Simulation summary

a-HfO2 with an areal fluorine density of 6.7×10¹⁴ cm⁻², ligand transfer F* + Sn(acac)2 → acac* + SnF(acac), which hands acac to a top Hf atom (originally bonded to 5 F and 1 O), surface area of 1.19 nm² per cell by HSE06-D3(BJ)//r2SCAN+rVV10 (remark: r2SCAN+rVV10 missed its lab check on barriers; a higher saddle may lie on the way; a lower path may exist; one patch of a glass that a learned potential made; the saddle may be that of another motion; the surface is metastable, as it has a lower form) -> reaction barrier with respect to the adsorbed reactant 0.72 eV, transition-state energy relative to the separated reactants -1.06 eV, barrier for the reverse step, starting from an intermediate 0.59 eV